First-principles data

Formula; Space group; Method; Density [g/cm³]; Mean distance to the nearest neighbour [Å]; Mean distance from Zr to its 16 nearest neighbours [Å]
orthorhombic Co2 Si2 Zr1; Fmmm, #69; DFT (PBEsol); 6.698; 2.350; 2.949